Calculated properties

r2SCAN+rVV10//rev-vdW-DF2 gives c-C(C)CCHCHCHCH/Mo(110) (remark: the same calculation in rev-vdW-DF2 missed its lab check) a formation energy relative to CH4(g) and H2(g) of 6.89 eV.

r2SCAN+rVV10//rev-vdW-DF2 predicts that SiN on the Al-terminated (001) surface of θ-phase CuAl2 (remark: the same calculation in rev-vdW-DF2 missed its lab check) has an energy of formation from NH3(g), SiH4(g) and H2(g) of -0.10 eV.

DD-PBE0 gives interstitial O in amorphous In-Ga-Zn oxide (In:Ga:Zn = 4:1:1) (at a site where it rests at charge 0 as a peroxide ion, with O bonded to In at 2.12 Å, Ga at 2.18 Å, and O bonded to Zn at 1.97 Å, In at 2.12 Å, Fermi level at the conduction band minimum, against ½O2) (remark: a learned potential made the glass; not checked against measurements, and a related check on crystals missed; one site in one model; includes a lasting rearrangement of the glass) an E_f (q = 0) of 0.99 eV and an E_f (q = -2) of -1.88 eV.

HSE06 (relaxed in HSE06) predicts that interstitial oxygen in low-density amorphous InGaZnO4 (5.24 g/cm³) (at a site where it rests at charge 0 as a peroxide ion, with O bonded to Ga at 1.87 Å, Zn at 2.11 Å, and O bonded to Ga at 1.91 Å, In at 2.54 Å, Fermi level at the conduction band minimum, against ½O2) (remark: a learned potential made the glass; not checked against measurements, and a related check on crystals missed; one site in one model) has an E_f (q = 0) of 1.20 eV and an E_f (q = -2) of -1.23 eV.

DFT (r2SCAN) gives interstitial O2 in amorphous In-Zn-O (In:Zn = 2:1) (at a site next to a void, relaxing in charge state 0 to triplet O2 with one O not bonded to any metal and the other bonded to In at 2.56 Å, Fermi level at the CBM, relative to O2 gas) (remark: a learned potential made the glass; not checked against measurements, and a related check on crystals missed; without dispersion; one site in one model; in a larger cell the conduction band may take its electrons) an E_f (q = -1) of 0.99 eV.

RPBE//rev-vdW-DF2 predicts that CHOH(ads) on Ru(0001) precovered with cyclopentadienyl (Cp) groups at 1.9 per nm² (slab area 1.59 × 10⁻¹⁴ cm² per cell) (remark: the same calculation in rev-vdW-DF2 missed its lab check on clean surfaces; an adsorbed state may be short-lived) has an energy of formation from CH4(g), H2O(g) and H2(g) of 2.14 eV.

rev-vdW-DF2 gives cyclo[C(CH2CH3)CH2CH2CHCH] adsorbed on Rh(211) (remark: this method missed its lab check) a formation energy relative to CH4(g) and H2(g) of 4.08 eV.

DFT (r2SCAN) gives substitutional N at the O site in a-InGaZnO with In:Ga:Zn = 2:1:1 (relative to half a molecule each of N2 and O2, electron chemical potential at the CBM, O site with original nearest neighbours Ga at 1.83, 1.88 Å and In at 2.12 Å) (remark: a learned potential made the glass; not checked against measurements, and a related check on crystals missed; a single hole may be bound too weakly; one site in one model) an E_f (q = 0) of 4.67 eV.

HSE06 (relaxed in HSE06) predicts that the Cl-for-O substitution in amorphous Ga-Zn oxide with 1 Ga to every 5 Zn (relative to half a molecule each of Cl2 and O2, electron chemical potential at the CBM, O site with original nearest neighbours Ga at 1.82, 1.84 Å and Zn at 1.98 Å) (remark: a learned potential made the glass; not checked against measurements; one site in one model) has an E_f (q = +1) of 2.31 eV.

HISS predicts that H interstitial (H_i) near the interface, m-ZrO2(001) on a-SiO2 (4.7 Å into the monoclinic ZrO2 from interface 1, bonded to 1 O at charge +1, bonded to 3 Zr at charge -1, Fermi level at the VBM of monoclinic ZrO2, against H2 molecules) (remark: one site in one model; not checked against measurements) has an E_f (q = +1) of -3.33 eV and an E_f (q = -1) of 5.95 eV.

rev-vdW-DF2 gives MoCp2 adsorbed on Mo/N-terminated β-Mo2N(001) (remark: this method missed its lab check) a formation energy relative to Mo(s), CH4(g) and H2(g) of 8.92 eV.

HISS predicts that the Si-on-C substitutional center near the interface of SiO2 with the polar basal planes of 4H-SiC (3.0 Å into the 4H-SiC from interface 2, the C face, (000-1), of 4H-SiC against SiO2, at a site bonded to 4 Si, Fermi level at the VBM of 4H-SiC, against Si and graphite) (remark: one site in one model; includes a wider rearrangement of the stack; not checked against measurements) has an E_f (q = +2) of 2.83 eV.

r2SCAN+rVV10//rev-vdW-DF2 predicts that ScI_ad on the Al3Sc(111) facet terminated by both Al and Sc in the presence of 13.8 preadsorbed aluminum atoms per nm² (slab area 1.16 × 10⁻¹⁴ cm² per cell) (remark: the same calculation in rev-vdW-DF2 missed its lab check on clean surfaces) has a formation energy relative to Sc(s), HI(g) and H2(g) of -1.94 eV and a coverage-induced change in adsorption energy from the clean surface (positive if weaker) of 0.61 eV.

optB88-vdW//rev-vdW-DF2 gives CH3CH2CH on the mixed nitrogen/titanium-terminated TiN (100) surface (remark: the same calculation in rev-vdW-DF2 missed its lab check) a formation energy relative to CH4(g) and H2(g) of 2.87 eV.

HISS predicts that F interstitial in amorphous In-Zn-O (In:Zn = 1:1) (fluoride site in the -1 state, F bound to 2 In (2.14, 2.29 Å), EF at the CB edge, ref. ½F2) (remark: a learned potential made the glass; not checked against measurements; one site in one model) has an E_f (q = -1) of -3.70 eV.

hybrid DFT (HSE06) gives substitutional N at the O site in a-InGaZnO with In:Ga:Zn = 1:1:4 (relative to half a molecule each of N2 and O2, electron chemical potential at the CBM, O site with original nearest neighbours Zn at 1.90, 1.91 Å and In at 2.07 Å) (remark: a learned potential made the glass; not checked against measurements, and a related check on crystals missed; one site in one model; may include the glass's own relaxation) an E_f (q = -1) of 3.71 eV.